{"compound": "HfN3Zr2", "space_group": "C2/m, monoclinic", "system": "(1 0 0) face, 20.6 Å film", "method": "rev-vdW-DF2", "remark": "doubtful: it includes the strain energy of another functional's geometry", "surface energy [J/m2]": 1.80}
{"compound": "Mo3NbTaTi", "space_group": "Cmm2, orthorhombic", "system": "(0 1 0) face, 4.5 Å film", "method": "DFT (PBE)", "remark": "doubtful: it includes the strain energy of another functional's geometry", "surface energy [J/m2]": 2.53}
{"compound": "Si2Sn", "space_group": "I4/mmm, tetragonal", "system": "(1 1 0) face, 4.7 Å film", "method": "vdW-DF-cx", "surface energy [J/m2]": 0.68}
{"compound": "InGaPAs", "space_group": "R3m", "system": "(11-20) surface, 6.1 Å film", "method": "WC", "surface energy [J/m2]": 0.65}
{"compound": "O6TeTl6", "space_group": "R-3, rhombohedral", "system": "(0001) face, 7.5 Å film", "method": "DFT (PBE)", "surface energy [J/m2]": 0.11}
{"compound": "rock-salt ZrN", "space_group": "Fm-3m", "system": "(001) surface, 11.5 Å film", "method": "SevenNet-l3i5 (machine-learned potential)", "surface energy [J/m2]": 1.29}
{"compound": "ordered In0.5Al0.5P", "space_group": "P3m1, trigonal", "system": "(11-20) face, 14.0 Å film", "method": "DFT (PBEsol)", "surface energy [J/m2]": 0.70}
{"compound": "ordered Ge0.5SiSn0.5C", "space_group": "P3m1, trigonal", "system": "(11-20) face, 3.5 Å film", "method": "DFT (PBE)", "surface energy [J/m2]": 0.63}